First-principles data

Cl substituting for S (2-fold site) in RbFeS2 in C2/m (1 in 20) was studied in r2SCAN (remark: doubtful: the cell isn't fully relaxed), where its computed maximum bandgap in the neighbourhood of the Fermi energy equals 0.847 eV and its computed occupied-unoccupied gap equals 0.494 eV.
The (11-20) surface plane of rhombohedral CuCrS<sub>2</sub> (copper chromium disulfide) in R3m, rhombohedral (6.9 Å film) was studied in SCAN, where its E<sub>vac</sub> − E<sub>VBM</sub> equals 5.1 eV.